DFT results

| Formula | Symmetry | Functional | ΔE_f [eV atom⁻¹] |
|---|---|---|---|
| CuNi2(PO4)2 | P-1, #2 | r²SCAN+U | -1.91 |